First-principles data

When cubic TiN (space group Fm3̄m) (tensile loading in the [100] direction, uniaxial stress state) is calculated with r²SCAN, the transverse strain (perpendicular to the load and to [010], at 1% tensile strain) is -0.2 %, the transverse strain (perpendicular to the load and to [010], at 2.5% tensile strain) is -0.4 %, the transverse strain (perpendicular to the load and to [010], at 5% tensile strain) is -0.8 % and the transverse strain (perpendicular to the load and to [010], at 7.5% tensile strain) is -1.1 %.

When a Ga vacancy defect (VGa) in GaAs (total magnetic moment 1 μB for q = -2 and 0 μB for q = -3) is calculated with HISS (remark: such values missed their lab check), the emission width at 0 K (electron capture at charge -2) is 0.18 eV and the emission width at 0 K (hole capture at charge -3) is 0.11 eV.

We ran scalar-relativistic PBE0 on an isolated pair of neutral V and Ta atoms (lowest electronic state found, spin-unrestricted) (remark: unlike r2SCAN's) and found that its net number of unpaired spins (0.35 Å apart) is 0.00 and its net number of unpaired spins (1.8 Å apart) is 2.

When a substrate-free ZrO₂ film 6 cation layers thick, cut parallel to the (010) plane of the monoclinic P21/c crystal (top and bottom surfaces each with 1 × (3 O exchanged for 2 N) per 27 Å² cell) is calculated with r²SCAN+rVV10 (remark: not checked against measurements), the mean bond length in cation layer 1 (counted from the surface, mean of both faces) is 2.071 Å, the mean bond length in cation layer 2 (counted from the surface, mean of both faces) is 2.149 Å and the mean bond length in cation layer 3 (counted from the surface, mean of both faces) is 2.144 Å.